Calculated properties

We ran PBEsol on Ga$_4$Al$_2$SbPAs$_4$ (space group C2) (-2% biaxial strain in the (001) plane) and found that its distance from Ga to its farthest first-shell neighbor is 2.569 Å and its out-of-plane strain normal to (001) is 1.847 %. We ran PBE on MgZnSSe (space group P3m1) (+2% biaxial strain in the (0001) plane) and found that its unit cell dimension a is 4.114 Å, its lattice parameter c is 6.550 Å, its crystallographic density D$_x$ is 3.472 g/cm^3, its avg. NN distance r$_{NN}$ is 2.473 Å, its shortest S–neighbor distance in the first coordination shell is 2.469 Å and its distance from S to its farthest first-shell neighbor is 2.471 Å.